Simulation summary

Calculations on FeMoV2 (space group Pmma) with r²SCAN (remark: doubtful) yield a longitudinal speed of sound in a polycrystal of 6.015 km/s, a transverse speed of sound in a polycrystal of 3.280 km/s and an elastic Debye temperature of 458.0 K.
Calculations on a (11-20)-oriented surface of BiHgAs (space group P3m1) (d_slab = 10.2 Å) with GGA-PBEsol (remark: doubtful) yield a work function of 4.18 eV.